Q: What does rev-vdW-DF2 give for the reaction BHN(C(CH3)(NCH3))(CH3)* → Me-amd* + BH* on Co(0001) (Me-amd: N,N'-dimethylacetamidinate)?
A: The boron-nitrogen distance in the activated complex (bond being broken) is 2.03 Å, the imaginary frequency of the transition state (magnitude, rigid slab) is 214 cm-1, the net QTAIM charge on the adsorbate in the transition state is -0.45 e and the ΔZPE‡ (forward) is -0.03 eV.